First-principles data

compound  system  theory  remark  result
gaseous P(OEt)2  name: diethoxophosphorus  PBE0-D3(BJ)//ωB97X-D3(BJ)  not checked against measurements  IE_v 7.45 eV; adiabatic ionization energy (AIE) 6.33 eV; VEA 0.17 eV; adiabatic EA 0.49 eV; vertical electron detachment energy of the anion 0.75 eV
gaseous AlF(NH2)2  name: diamidofluoroaluminium  CCSD(T)//ωB97X-D3(BJ)  -  IE_v 9.94 eV
gaseous C2H2  name: acetylene  CCSD(T)//ωB97X-D3(BJ)  -  IE_v 11.52 eV; adiabatic ionization energy (AIE) 11.34 eV
gaseous c-C3H6  name: cyclopropane  PBE0-D3(BJ)//ωB97X-D3(BJ)  -  IE_v 10.78 eV; adiabatic ionization energy (AIE) 9.67 eV
gaseous CoO(OH)2  name: dihydroxooxocobalt  B2GP-PLYP-D3(BJ)//ωB97X-D3(BJ)  not checked against measurements; the double hybrid and the other functionals disagree; spin-contaminated; an electronic state is unsure  IE_v 11.38 eV
gaseous SnF(dmamp)  name: (1-dimethylamino-2-methyl-2-propoxo)fluorotin  ωB97M-V//ωB97X-D3(BJ)  not checked against measurements  IE_v 8.76 eV; adiabatic ionization energy (AIE) 8.30 eV; EA (adiabatic, to the rearranged anion) 0.16 eV; vertical electron detachment energy of the rearranged anion 1.15 eV
gaseous TiMe2  name: dimethyltitanium  ωB97M-V//ωB97X-D3(BJ)  not checked against measurements  IE_v 6.82 eV; adiabatic ionization energy (AIE) 6.66 eV
gaseous TaI4  name: tantalum tetraiodide  CCSD(T)//ωB97X-D3(BJ)  not checked against measurements  IE_v 6.53 eV; adiabatic ionization energy (AIE) 6.59 eV; adiabatic EA 2.41 eV
gaseous GaMe2(NH2)  name: amidodimethylgallium  PBE0-D3(BJ)//ωB97X-D3(BJ)  -  IE_v 9.18 eV
gaseous YH3  name: yttrium trihydride  ωB97M-V//ωB97X-D3(BJ)  not checked against measurements  IE_v 9.60 eV; ionization energy (adiabatic, cation rearranged) 7.47 eV; VEA 0.50 eV; adiabatic EA 0.72 eV; vertical electron detachment energy of the anion 0.86 eV
gaseous MgClBr  name: bromochloromagnesium  r²SCAN-D4//ωB97X-D3(BJ)  this method's mean absolute error is over its lab check's limit  IE_v 10.41 eV
gaseous Si(SiH3)  name: (silyl)silicon  PBE0-D3(BJ)//ωB97X-D3(BJ)  not checked against measurements  IE_v 7.88 eV; VEA 1.70 eV; adiabatic EA 1.84 eV; vertical electron detachment energy of the anion 1.92 eV
gaseous ZrH(NHMe)3  name: hydridotris(methylamido)zirconium  ωB97M-V//ωB97X-D3(BJ)  not checked against measurements  IE_v 8.64 eV; adiabatic ionization energy (AIE) 7.77 eV
gaseous GeH2(NMe3)  name: dihydrido(trimethylamine)germanium  B2GP-PLYP-D3(BJ)//ωB97X-D3(BJ)  not checked against measurements  IE_v 7.50 eV; adiabatic ionization energy (AIE) 6.85 eV; AEA (anion consists of loosely bound fragments) -0.06 eV; anion VDE (anion is a weakly bound complex of fragments) 1.19 eV
gaseous Al(SiH3)3  name: tris(silyl)aluminium  CCSD(T)//ωB97X-D3(BJ)  not checked against measurements  IE_v 9.23 eV; adiabatic ionization energy (AIE) 8.38 eV; VEA 1.20 eV; adiabatic EA 1.51 eV; vertical electron detachment energy of the anion 2.11 eV
gaseous Ge(vinyl)  name: vinylgermanium  CCSD(T)//ωB97X-D3(BJ)  not checked against measurements  IE_v 7.01 eV; adiabatic ionization energy (AIE) 6.86 eV; VEA 0.93 eV; adiabatic EA 1.08 eV; vertical electron detachment energy of the anion 1.07 eV